DFT results

When a surface F atom (bonded to 3 Zn; 1.8 Å below the adsorbate-free surface's top heavy atom) beside reacted ClF3 (split into ClF2 (on O and Zn) and F (on Zn)) on fluorinated wurtzite ZnO(10-10), with 11.9 F per nm² (coverage 0.75 per nm²) is calculated with PBEsol ΔSCF on r2SCAN+rVV10 geometries (remark: its lab check passed, but had no case like this; the surface is metastable, as it has a lower form; other products may be lower), the core-level F 1s binding energy (from the vacuum level of the adsorbate-free surface, calibrated to one measured line) is 691.53 eV.